* polar Pca2_1 Hf0.5Zr0.5O2(111) slab between the (0001) faces of two ruthenium electrodes shorted together, 6 cation planes thick, ordered alloy, hcp Ru strained to fit the film, single domain, polarization counted from cubic fluorite, with Ga in place of all the outermost cations and 1/2 O removed for each outermost cation at its top interface, polarized away from the top interface: r2SCAN+rVV10 (remark: not checked against measurements) out-of-plane electric field in the film (negative if it opposes the polarization) -1.3 MV/cm
* wurtzite ZnO(0001) film sandwiched between N-terminated VN(111) electrodes under short-circuit conditions, tFE = 8 cation layers, VN (rock salt) strained to the FE, abrupt interfaces, single domain: LDA on r2SCAN+rVV10 geometries (remark: not checked against measurements; an electrode reconstructed; a band edge is near the Fermi level in r2SCAN+rVV10, so carriers may spill into the film) out-of-plane electric field in the film (negative if it opposes the polarization) -3.9 MV/cm
* polar Pca2_1 ZrO2(001) slab between the (110) faces of two tungsten electrodes shorted together, 10-cation-plane slab, tungsten in the bcc structure strained in plane to fit the ferroelectric, abrupt interfaces, no domain walls, polarization taken relative to the cubic CaF2-type phase: TASK on r2SCAN+rVV10 geometries (remark: not checked against measurements) out-of-plane electric field in the film (negative if it opposes the polarization) 1.4 MV/cm
* shorted Hf0.5Zr0.5O2-based FeCAP (Pca21 phase, (111) orientation) with Rh(111) electrodes, 6 cation planes thick, ordered alloy, fcc Rh strained to fit the film, abrupt single-domain model, polarization counted from cubic fluorite, with 1/2 H added for each outermost cation at its top interface, polarized toward the top interface: r2SCAN+rVV10 (remark: not checked against measurements) out-of-plane electric field in the film (negative if it opposes the polarization) 0.7 MV/cm